With transition-state theory on r2SCAN+rVV10, we obtain for the reaction WCl5 → WCl4* + Cl* at a full inhibitor layer of acetylacetone (enol) (bound by Hacac → C5H7O2* + ½ H2; 3.4 per nm²), less one molecule per cell, on bare TiN(100) (1.78 nm² cell, gas at 10 Pa) (remark: not checked against measurements; from a constrained structure, not a true saddle; with estimated vibrations) a lg(r_net / s⁻¹) per site, competing pathways excluded, T = 250 °C of 4.1, a lg(r_net / s⁻¹) per site, competing pathways excluded, T = 400 °C of 4.0 and a lg(r_net / s⁻¹) per site, competing pathways excluded, T = 550 °C of 4.0.
With transition-state theory on HSE06-D3(BJ)//r2SCAN+rVV10, we obtain for the reaction O-H* + Ru(EtCp)2 → O-Ru(EtCp)* + EtCpH (Ru(EtCp)2 = bis(ethylcyclopentadienyl)ruthenium) at a full inhibitor layer of acetic acid (bound by AcOH + OH* → C2H3O2* + H2O; 3.4 per nm²), less one molecule per cell, on amorphous SiO2 film surface with an areal OH density of 4.1/nm² (1.45 nm² periodic slab, gas held at 10 Pa) (remark: not checked against measurements; one patch of a glass that a learned potential made; the slab has a lower form; with estimated vibrations) a lg(r_net / s⁻¹) per site, competing pathways excluded, T = 150 °C of -21.0, a lg(r_net / s⁻¹) per site, competing pathways excluded, T = 250 °C of -17.6 and a lg(r_net / s⁻¹) per site, competing pathways excluded, T = 350 °C of -15.3.
With transition-state theory on r2SCAN+rVV10, we obtain for the reaction Ru(EtCp)2 → C14H17Ru* + H* (by C-H scission; Ru(EtCp)2 = bis(ethylcyclopentadienyl)ruthenium) at a full inhibitor layer of 1,2,4-triazole (bound by triazole → C2H3N3*; 3.8 per nm²), less one molecule per cell, on clean Ru(0001) (1.57 nm² periodic slab, gas held at 10 Pa) (remark: not checked against measurements; assumes that the H is carried off; with estimated vibrations) a lg(r_net / s⁻¹) per site, competing pathways excluded, T = 150 °C of 4.2, a lg(r_net / s⁻¹) per site, competing pathways excluded, T = 250 °C of 4.1 and a lg(r_net / s⁻¹) per site, competing pathways excluded, T = 350 °C of 4.1.
With transition-state theory on optB88-vdW//r2SCAN+rVV10, we obtain for the reaction Hf(OtBu)4 → Hf(OtBu)3* + OtBu* (Hf(OtBu)4 = tetrakis(tert-butoxo)hafnium) on amorphous TiO2 film surface with an areal OH density of 4.1/nm² (1.46 nm² periodic slab, gas held at 10 Pa) (remark: r2SCAN+rVV10 missed its lab check on sticking probabilities; crowded by its periodic images; one patch of a glass that a learned potential made; the product can fall back, so it assumes a further step that takes 1 s; the product is barely a minimum) a lg(r_net / s⁻¹) per site, competing pathways excluded, T = 150 °C of -2.6, a lg(r_net / s⁻¹) per site, competing pathways excluded, T = 250 °C of -1.9, a lg(r_net / s⁻¹) per site, competing pathways excluded, T = 350 °C of -1.5 and a lg(r_net / s⁻¹) per site, competing pathways excluded, T = 450 °C of -1.5.
With transition-state theory on rev-vdW-DF2//r2SCAN+rVV10, we obtain for the reaction Hf(NMe2)4 → Hf(NMe2)3* + NMe2* (Hf(NMe2)4 = tetrakis(dimethylamido)hafnium) at a full inhibitor layer of 1,3-dimethylimidazol-2-ylidene (bound by IMe → C5H7N2* + ½ H2; 3.4 per nm²) on clean W(110) (1.48 nm² periodic slab, gas held at 10 Pa) (remark: not checked against measurements; the product can fall back, so it assumes a further step that takes 1 s; with estimated vibrations) a lg(r_net / s⁻¹) per site, competing pathways excluded, T = 150 °C of -40.6, a lg(r_net / s⁻¹) per site, competing pathways excluded, T = 250 °C of -36.6 and a lg(r_net / s⁻¹) per site, competing pathways excluded, T = 350 °C of -33.9.
Calculations on the reaction Mo(CO)6 → Mo(CO)5* + CO at a full inhibitor layer of benzotriazole (bound by benzotriazole + NH2* → C6H4N3* + NH3; 3.4 per nm²), less one molecule per cell, on amorphous Si3N4 with surface densities of 4.3 NH2 and 4.3 NH per nm² (1.16 nm² periodic slab, gas held at 10 Pa) with transition-state theory on optB88-vdW//r2SCAN+rVV10 (remark: not checked against measurements; its edge-sharing tetrahedra may be unusually reactive; one patch of a glass that a learned potential made; the slab has a lower form; with estimated vibrations) yield a lg(r_net / s⁻¹) per site, competing pathways excluded, T = 150 °C of -9.0, a lg(r_net / s⁻¹) per site, competing pathways excluded, T = 250 °C of -7.5 and a lg(r_net / s⁻¹) per site, competing pathways excluded, T = 350 °C of -6.4.
With transition-state theory on r2SCAN+rVV10, we obtain for the reaction O-H* + Ru(C6H6)(chd) → O-Ru(chd)(C6H6·H)* (Ru(C6H6)(chd) = (benzene)(1,3-cyclohexadiene)ruthenium) on amorphous Al2O3 film surface with an areal OH density of 7.2/nm² (1.11 nm² periodic slab, gas held at 10 Pa) (remark: this method missed its lab check on sticking probabilities; a lower path may exist; includes a surface proton's move; one patch of a glass that a learned potential made; the product can fall back, so it assumes a further step that takes 1 s; the slab has a lower form; with estimated vibrations) a lg(r_net / s⁻¹) per site, competing pathways excluded, T = 150 °C of -14.9, a lg(r_net / s⁻¹) per site, competing pathways excluded, T = 250 °C of -14.5, a lg(r_net / s⁻¹) per site, competing pathways excluded, T = 350 °C of -14.6 and a lg(r_net / s⁻¹) per site, competing pathways excluded, T = 450 °C of -14.7.
Calculations on the reaction SiMe3Cl → SiMe3* + Cl* (SiMe3Cl = chlorotrimethylsilane) on amorphous HfO2 with 6.7 OH per nm² (1.19 nm² cell, gas at 10 Pa) with transition-state theory on rev-vdW-DF2//r2SCAN+rVV10 (remark: this method missed its lab check on sticking probabilities; a lower path may exist; one patch of a glass that a learned potential made; the product can fall back, so it assumes a further step that takes 1 s; with estimated vibrations) yield a lg(r_net / s⁻¹) per site, competing pathways excluded, T = 150 °C of -5.1, a lg(r_net / s⁻¹) per site, competing pathways excluded, T = 250 °C of -4.3, a lg(r_net / s⁻¹) per site, competing pathways excluded, T = 350 °C of -4.0 and a lg(r_net / s⁻¹) per site, competing pathways excluded, T = 450 °C of -5.1.
With transition-state theory on r2SCAN+rVV10, we obtain for the reaction MoO2Cl2 → MoO2Cl* + Cl* at a full inhibitor layer of acetylacetone (enol) (bound by Hacac → C5H7O2* + ½ H2; 3.3 per nm²) on clean Mo(110) (1.54 nm² periodic slab, gas held at 10 Pa) (remark: not checked against measurements; an unconfirmed saddle; the adsorbed precursor is ionized, so this holds only at about one per cell; the product can fall back, so it assumes a further step that takes 1 s; with estimated vibrations) a lg(r_net / s⁻¹) per site, competing pathways excluded, T = 250 °C of -18.1, a lg(r_net / s⁻¹) per site, competing pathways excluded, T = 400 °C of -17.3 and a lg(r_net / s⁻¹) per site, competing pathways excluded, T = 550 °C of -16.7.